First-principles data

Within M08-HX, BTe in Fmm2 is found to have a calculated smallest direct gap of 5.341 eV.
C7H8S in P21 was studied in r²SCAN+D3(BJ), where its calculated smallest direct gap equals 3.848 eV.